Fe2CoSn (F-43m)
functional: r2SCAN
Fe 3d partial density of states at the Fermi level per eV per Fe atom: 0.94
Co 3d partial density of states at the Fermi level per eV per Co atom: 1.24
Sn 5s partial density of states at the Fermi level per eV per Sn atom: 0.032
Sn 5p partial density of states at the Fermi level per eV per Sn atom: 0.25

YRh₄In (F-43m)
functional: r2SCAN
Y 4d partial density of states at the Fermi level per eV per Y atom: 0.72
Rh 4d partial density of states at the Fermi level per eV per Rh atom: 1.25
In 5s partial density of states at the Fermi level per eV per In atom: 0.23
In 5p partial density of states at the Fermi level per eV per In atom: 0.20